According to rVV10, a sheet of AsSe2 [C2/m] (3 layers) has an electron affinity χ of 4.3 eV. According to GGA-PBEsol, the (11-20) surface of In4GaAs3Sb2 [R3m, #160] (4.4 Å film) has an electron affinity χ of 3.7 eV. According to GGA-PBEsol, the (11-20) surface of NaCuBrI [P3m1, #156] (4.3 Å film) has an electron affinity χ of 2.5 eV. At the HSEsol level, the (010) surface of GaAl2AsSb2 [Cm] (8.5 Å film) shows an electron affinity χ of 4.0 eV.